formula	space group	case	method	volume [Å3/atom]
NiCo2Ge2	R3m, #160	under 12 GPa	PBEsol	11.0
PbCdAu2S2Se2	Fmm2, #42	-	PBEsol	26.1